Computed values

crystal, case, functional, remark, ¹⁷O quadrupolar coupling constant C_Q [MHz]
melt-quenched amorphous InGaZnO4 (quench rate 3 K/ps), "O atom (bonded to 1 In and 2 Ga; 2.98 Å from the defect) at an O vacancy holding one H (charge -1; as H on metal; the missing O was bonded to 1 In, 1 Ga and 2 Zn; nearest metals Ga at 1.2 Å, Ga at 1.7 Å, Ga at 2.8 Å, Zn at 3.0 Å and In at 3.3 Å)", LAK on r2SCAN geometries, "such values missed their lab check; a learned potential made the glass; it may ionize in a larger cell; metals trap two of the electrons, and in HSE06 such forms are almost never as stable as charge +1", 3.76